Compound	Space group	System	Functional	IP [eV]
orthorhombic Cd2SnO4(010) slab	Pbam	14.9-Å-thick slab	DFT-PBEsol	5.92